Q: What does rev-vdW-DF2 give for ordered W0.5Mo0.5S0.5SeTe0.5 [#156] (biaxially strained by +2% in the (0001) plane)?
A: The mean atomic volume is 21.6 Å3/atom.